Calculated properties

crystal, symmetry, system, functional, density of states within about 0.4 eV of the Fermi level [states/eV per atom]
tetragonal Al₃Cu₂Ir, P4/mmm, "Nᵢ (q = 0) center, 24 atoms/cell", HSE06 hybrid DFT, 0.213